{"formula": "KNaCdO2", "sg": "C2/m", "xc": "HSE", "formation energy per atom [eV/atom]": -1.13}
{"formula": "In2AlGaB2Sb6", "sg": "P1", "xc": "r²SCAN", "formation energy per atom [eV/atom]": 0.07}
{"formula": "Mg3Ir2RuIn3", "sg": "P-62m", "xc": "MS-PBEl", "formation energy per atom [eV/atom]": -0.08}
{"formula": "tetragonal TaNb2W3", "sg": "P4/mmm", "xc": "SCAN", "formation energy per atom [eV/atom]": -0.04}
{"formula": "rhombohedral Zr2Cu3Si", "sg": "R-3m", "xc": "DFT-LDA", "remark": "doubtful: it includes the strain energy of another functional's geometry", "formation energy per atom [eV/atom]": -0.35}
{"formula": "LaMo2B2N", "sg": "I4/mmm", "xc": "BLYP", "remark": "doubtful: it includes the strain energy of another functional's geometry", "formation energy per atom [eV/atom]": -0.57}
{"formula": "monoclinic InGaAl2Sb3As", "sg": "Cm", "xc": "mBEEF", "formation energy per atom [eV/atom]": -0.30}
{"formula": "tetragonal K2NaOI", "sg": "P4/mmm", "xc": "HSE", "formation energy per atom [eV/atom]": -1.31}
{"formula": "rhombohedral Ga2Al3PAs4", "sg": "R3m", "xc": "WC", "remark": "doubtful: it includes the strain energy of another functional's geometry", "formation energy per atom [eV/atom]": -0.43}
{"formula": "CrCoPd2", "sg": "P4/mmm", "xc": "MACE-MPA-0 (machine-learned potential)", "formation energy per atom [eV/atom]": 0.07}
{"formula": "hexagonal Mg2Mn3O8", "sg": "P63mc", "xc": "DFT-LDA", "remark": "doubtful: it includes the strain energy of another functional's geometry", "formation energy per atom [eV/atom]": -2.31}
{"formula": "orthorhombic NbTiSi4", "sg": "Amm2", "xc": "LAK", "formation energy per atom [eV/atom]": -0.38}